Heusler Pd2SnY(110) by RPBE → *CO adsorption energy ΔE from RPBE -1.02 eV
cubic TeV7 (space group F4132, cubic) by r²SCAN → mean specific surface energy of the Wulff polyhedron 2.17 J m-2, area fraction of the dominant facet family in the Wulff shape 43 %, ECS flatness 1, crystal elongation from the Wulff construction 1, Wulff shape sphericity Ψ 0.97, ΔEf (5 nm particle) 0.111 eV per atom